First-principles data

At the GGA-PBEsol level, hexagonal AuNiMn4N2(11-20) surface (P-6m2) (thickness t = 4.2 Å) (remark: doubtful) shows a net magnetic moment μ of 1.12 μB per atom. According to r2SCAN+rVV10, a neutral In vacancy in Y6In2CO (Fm-3m) (30-atom cell) has a DOS near EF (about ±0.4 eV) of 0.618 states/eV per atom. According to vdW-DF-cx, monoclinic WNb2HfC4 (Cm) has an E_form of -0.61 eV per atom. At the r2SCAN+SOC level, tetragonal PtTi2Si2(1 0 0) surface (P4/mbm) (thickness t = 12.4 Å) shows a calculated band gap of 0.00 eV. According to HSE06 hybrid DFT, the (110) surface of SnGe2 (Imma) (4.0 Å film, hydrogen-capped) has an EA of 2.43 eV. According to HSE06 hybrid DFT, monoclinic In2B2PAs3(0 1 0) surface (Cm) (thickness t = 5.6 Å) has an ionisation energy of 5.23 eV. According to HSEsol+SOC, a sheet of Zr2Pt3Se10 (C2/m) (1 layer) has an EA of 4.46 eV. According to HSEsol+SOC, the (11-20) surface of Mg2Zn3Se4Te (R3m) (4.1 Å film) has a calculated band gap of 3.35 eV. At the GAM level, orthorhombic Cr2W3V3(0 1 0) surface (Immm) (thickness t = 6.4 Å) (remark: doubtful: it includes the strain energy of another functional's geometry) shows a specific surface energy of 3.75 J m⁻². At the r2SCAN meta-GGA level, monoclinic Pb3SnAu2Sr3 (Cm) shows a polycrystalline P-wave velocity of 2.764 km/s, a S-wave velocity of the polycrystalline material of 1.458 km/s and a Debye characteristic temperature from elastic data of 155.6 K. According to GGA-PBEsol, IrAl3 (Cmcm) has a DOS near EF (about ±0.4 eV) of 0.227 states/eV per atom. At the HSE06 hybrid DFT level, scheelite-type VScO4(0 0 1) surface (I41/a) (thickness t = 10.5 Å) shows an EA of 4.80 eV. According to GGA-PBEsol, the (110) surface of TiFeIrGa (F-43m) (10.5 Å film) has a net magnetic moment μ of 0.15 μB per atom. According to GGA-PBEsol, a neutral hafnium-on-zirconium antisite in rhombohedral ZrHfGe2 (R-3m) (28-atom host supercell) has a DOS near EF (about ±0.4 eV) of 0.268 states/eV per atom. According to GGA-PBEsol, hexagonal AlAuNb4C2(11-20) surface (P-6m2) (thickness t = 7.8 Å) has a work function Φ of 3.75 eV. According to PBEsol+D3, trigonal Zn2MgN2(10-11) surface (P-3m1) (thickness t = 12.8 Å) has an ionisation energy of 3.64 eV.